The recoil ejection of N from the surface of bare TiN(100) (kick 50° from the outward normal at a random open azimuth to the N atom, which has 5 N-Ti bonds to the surface and is outermost, 0.71 nm² cell at 0 K, one trajectory after a recoil of 12.61 eV) was studied in r²SCAN molecular dynamics, where its peak retarding force on the recoiling nitrogen atom equals 3.32 eV/Å, its displacement of N along the outward surface normal at the maximum restoring force equals 1.77 Å, its polar emission angle as the N comes clear of the surface equals 61 degrees, its in-plane Ek of the N recoil as it escapes the surface equals 1.90 eV, its slab KE as N clears the surface equals 0.80 eV and its maximum displacement magnitude among slab atoms when the N recoil has just cleared the surface equals 0.43 Å.